* α-cristobalite SiO$_{2}$(101) surface with 4.9 single silanol groups per nm², band of the Hf-N stretch of NH2 bonded to Hf (mixed with the motion of the slab's own bonds; one mode per cell) at the reacting site after the step O-HfCl3* + NH3 → O-HfCl2(NH2)* + HCl (earlier: HfCl4 binds at O-H and loses Cl as HCl), 1.6 nm² surface cell: rev-vdW-DF2 (remark: the product may have lower forms) mean bond length ⟨r⟩ of the stretching bonds 2.066 Å